Simulation summary

| Crystal | Symmetry | Case | Functional | Result |
|---|---|---|---|---|
| β-mercury(II) sulfide | - | sheared by +1.2% between the [110] and [001] axes | DFT-PBEsol | mean nearest-neighbor separation 2.549 Å; shortest Hg–X distance (X in the first shell) 2.549 Å; maximum first-shell Hg–neighbour separation r_max 2.551 Å |
| CsClF₆ | R-3 | biaxial ε_∥ = +1.6%, (0001) plane | DD-RSH-CAM+SOC | calculated energy band gap 7.11 eV |
| GaTi₄C₂P | P-6m2 | - | DFT-r2SCAN | formation enthalpy -1.01 eV per atom |
| TiRh7 | Fm-3m | +3% biaxial strain in the (001) plane, other dimensions held | DFT-r2SCAN | density of states N(E) averaged over approximately E_F ± 0.2 eV 0.945 states/eV per atom; E_strain 43.10 meV/atom; mean biaxial stress (tension positive) 15.35 GPa |
| TaZrSi₂Te₂ | Imma | - | HSE06+D3(BJ) | K_0 80 GPa |
| BiCd₂Ba₄AsSb₂ | Pm | - | DFT-HSE06 | average volume per atom 37.0 Å3/atom |
| AlAgNiCo | Pmm2 | - | DFT-PBEsol | magnetization M 0.27 Bohr magnetons per atom |
| VW₂C₃ | Cm | - | PET-OMat-S (machine-learned potential) | K_0 347 GPa |
| Al₅PtNi₄ | P4/mmm | - | PBEsol+DMFT | largest persistent d-electron local moment in the paramagnet 0.048 μB; largest instantaneous d-shell magnetic moment 0.938 μB; ratio of the quasiparticle effective mass to the band mass 1.121 |
| CsCl₃ | R-3m | - | DFT-HSE06 | calculated direct band gap 4.424 eV |
| PdFe₂ | Cmmm | - | DFT (LDA) | average volume per atom 11.9 Å3/atom |
| TlHSe | Pm | - | rev-vdW-DF2 | min. optical phonon freq. at Γ (imag. as negative) 46.30 cm^-1 |